DFT results

With r²SCAN, we obtain for Na3AsS3 in P213 an electron effective mass m* of 4.20 m_e.
Calculations on K2CdZrO4 in P2/m with r²SCAN yield an electron effective mass m* of 0.43 m_e.
With r²SCAN, we obtain for Cu2ZnIn2S5 in Cm an electron effective mass m* of 0.13 m_e.
With r²SCAN, we obtain for Rb3Sr2NpO6 in C2/m an electron effective mass m* of 14.00 m_e.
Calculations on Na2CuHgCl6 in P1 with r²SCAN+rVV10 yield an electron effective mass m* of 19.00 m_e.
With r²SCAN, we obtain for NaRaPO4 in P3m1 an electron effective mass m* of 0.45 m_e.
With r²SCAN+rVV10, we obtain for Li2SrUTe4 in P2/m an electron effective mass m* of 2.70 m_e.
Calculations on CsNaHgF6 in P312 with r²SCAN yield an electron effective mass m* of 27.00 m_e.